Computed values

According to r2SCAN-D4/SMD//B3LYP-D4, H3O⁺-assisted hydrolysis of Ge(OGeH3)(OH)2–OGeH3 (a cluster mimicking GeO2) at the Ge–O bond in water (associative pathway, 3 additional explicit waters, etchant concentration 1 mol/L) (remark: this method missed its lab check; probably too high, as the hydronium must stay beside the bond) has a Gibbs energy barrier at 25 °C (largest rise from the reactants or any minimum reached first) of 41.6 kJ/mol and a log10 of the Eyring rate per bond in s⁻¹ (25 °C, 1 mol/L of etchant) of 5.5.
According to PBE0-D3(BJ)/SMD//B3LYP-D4, the breaking of the Si-Ge bond in a cluster model of SiGe, Si(GeH3)(OH)2-GeH3, on reaction with OH⁻ in the aqueous phase (associative pathway, 6 additional explicit waters, etchant concentration 1 mol/L) (remark: this method missed its lab check; ωB97M-V's barriers for Ge and SiGe are far above those from measured etch rates) has a Gibbs energy barrier at 25 °C (largest rise from the reactants or any minimum reached first) of 62.8 kJ/mol and a log10 of the Eyring rate per bond in s⁻¹ (25 °C, 1 mol/L of etchant) of 1.8.